Calculated properties

- W$_{3}$Nb$_{4}$ (space group Cm, #8), (010) slab, t$_{film}$ = 6.4 Å: HSE density of states N(E) averaged over approximately E$_{F}$ ± 0.2 eV 0.843 states/eV per atom
- Cd$_{4}$MgSe$_{2}$Te$_{3}$ (space group R3m, #160), (11$\bar{2}$0) slab, t$_{film}$ = 6.7 Å: PET-MAD-S 1.6 (machine-learned potential) surface energy per unit area 0.35 J m⁻²